Computed values

| crystal | space group | method | result |
|---|---|---|---|
| Ga₂Al₄O₁₀ | Pnnm, orthorhombic | r2SCAN+rVV10 | elongation of the Wulff shape 1.09; ECS flatness 1.129; fraction of the Wulff shape covered by the predominant {hkl} family 24 %; Wulff-shape surface energy Σγ_hkl A_hkl/ΣA_hkl 1.35 J/m^2; 5 nm particle formation energy -2.517 eV/atom; equilibrium morphology sphericity 0.94 |
| Zr₉Hf₃O₄ | R32, rhombohedral | r2SCAN | elongation of the Wulff shape 1.06; ECS flatness 1; Wulff-shape surface energy Σγ_hkl A_hkl/ΣA_hkl 1.894 J/m^2; 5 nm particle formation energy -1.240 eV/atom; equilibrium morphology sphericity 0.95 |
| LuAlO3 | Pnma | r2SCAN | elongation of the Wulff shape 1.05; ECS flatness 1.06; Wulff-shape surface energy Σγ_hkl A_hkl/ΣA_hkl 1.774 J/m^2; 5 nm particle formation energy -3.465 eV/atom |
| Ni₂CuO₄ | Fd3̄m, cubic | r2SCAN | elongation of the Wulff shape 1; ECS flatness 1; Wulff-shape surface energy Σγ_hkl A_hkl/ΣA_hkl 1.113 J/m^2; 5 nm particle formation energy -0.917 eV/atom |
| Ti₃MgN₄ | Cmmm, orthorhombic | r2SCAN | elongation of the Wulff shape 1; ECS flatness 1.02; Wulff-shape surface energy Σγ_hkl A_hkl/ΣA_hkl 1.388 J/m^2; 5 nm particle formation energy -1.646 eV/atom; equilibrium morphology sphericity 0.81 |
| Ta3Nb2Ru | Imma | r2SCAN | elongation of the Wulff shape 1.01; ECS flatness 1.02; Wulff-shape surface energy Σγ_hkl A_hkl/ΣA_hkl 2.67 J/m^2; 5 nm particle formation energy 0.150 eV/atom; equilibrium morphology sphericity 0.94 |
| V₅NbC₃ | C2/m, monoclinic | r2SCAN | elongation of the Wulff shape 1.01; ECS flatness 1.089; Wulff-shape surface energy Σγ_hkl A_hkl/ΣA_hkl 2.84 J/m^2; 5 nm particle formation energy -0.212 eV/atom; equilibrium morphology sphericity 0.96 |
| Bi5Al2O12 | C2/m | r2SCAN | elongation of the Wulff shape 1.03; ECS flatness 1.18; fraction of the Wulff shape covered by the predominant {hkl} family 19 %; Wulff-shape surface energy Σγ_hkl A_hkl/ΣA_hkl 0.507 J/m^2; 5 nm particle formation energy -1.615 eV/atom; equilibrium morphology sphericity 0.93 |
| L12 Ir₃Pa | - | r2SCAN+rVV10 | elongation of the Wulff shape 1; ECS flatness 1; fraction of the Wulff shape covered by the predominant {hkl} family 46 %; Wulff-shape surface energy Σγ_hkl A_hkl/ΣA_hkl 2.893 J/m^2; 5 nm particle formation energy -0.507 eV/atom; equilibrium morphology sphericity 0.96 |
| AlCuFe | P4/nmm, tetragonal | r2SCAN | elongation of the Wulff shape 1.02; ECS flatness 1; fraction of the Wulff shape covered by the predominant {hkl} family 33 %; Wulff-shape surface energy Σγ_hkl A_hkl/ΣA_hkl 1.81 J/m^2; 5 nm particle formation energy -0.026 eV/atom; equilibrium morphology sphericity 0.94 |
| ZrY₂N₃ | Immm, orthorhombic | r2SCAN | elongation of the Wulff shape 1.01; ECS flatness 1.02; Wulff-shape surface energy Σγ_hkl A_hkl/ΣA_hkl 1.27 J/m^2; 5 nm particle formation energy -1.801 eV/atom; equilibrium morphology sphericity 0.81 |
| Y₂SeS | R3m, rhombohedral | r2SCAN | elongation of the Wulff shape 1.03; ECS flatness 1; fraction of the Wulff shape covered by the predominant {hkl} family 45 %; Wulff-shape surface energy Σγ_hkl A_hkl/ΣA_hkl 0.911 J/m^2; 5 nm particle formation energy -1.984 eV/atom; equilibrium morphology sphericity 0.92 |